Simulation summary

With r²SCAN+rVV10, we obtain for Cs$_4$In$_4$O$_7$ (C2) a volume of 21.4 Å³/atom.